Calculated properties

Task: estimate the r2SCAN meta-GGA result for Ba2Rh2Zn3 (C2/m).
Answer: width of hyperbolic range 0.00 eV and mean interband ε2 from 800 to 2500 nm 35

Task: estimate the r2SCAN+U result for FeRu$_3$O$_6$ (Cmmm).
Answer: width of hyperbolic range 0.12 eV and mean interband ε2 from 800 to 2500 nm 17

Q: What does r2SCAN meta-GGA give for Ni$_2$BiTe (Pbcm)?
A: The width of hyperbolic range is 0.00 eV and the mean interband ε2 from 800 to 2500 nm is 53.

Task: estimate the r2SCAN meta-GGA result for Mg$_4$Pd$_2$Sn$_5$ (P2/m).
Answer: width of hyperbolic range 0.00 eV and mean interband ε2 from 800 to 2500 nm 66

Q: What does r2SCAN meta-GGA give for Ba$_2$Mo$_3$As$_3$ (P-6m2)?
A: The width of hyperbolic range is 0.22 eV and the mean interband ε2 from 800 to 2500 nm is 6.9.

Task: estimate the r2SCAN meta-GGA result for Mg$_2$Ir$_5$InSi$_2$ (P4/mbm).
Answer: width of hyperbolic range 0.00 eV and mean interband ε2 from 800 to 2500 nm 36

Task: estimate the r2SCAN meta-GGA result for CaPdGa (P-62m).
Answer: width of hyperbolic range 0.00 eV and mean interband ε2 from 800 to 2500 nm 38

Q: What does r2SCAN meta-GGA give for Ca2Co (I4/mmm)?
A: The width of hyperbolic range is 0.00 eV and the mean interband ε2 from 800 to 2500 nm is 27.